Simulation summary

A Ga atom (neighbours O at 1.82, 1.84, 1.85 and 1.87 Å; nearest metal In at 2.99 Å) in amorphous phase of InGaZnO4 (270 K/ps quench) (no defects, quench #3) was studied in HSE06 ΔSCF on r2SCAN geometries (remark: not checked against measurements; a learned potential made the glass), where its Ga 2p core-level binding energy shift relative to the Ga average in the defect-free film equals -0.11 eV.